| compound | space group | theory | calculated minimum direct energy gap [eV] |
|---|---|---|---|
| AlIn2BP4 | Amm2, No. 38 | mBEEF | 0.779 |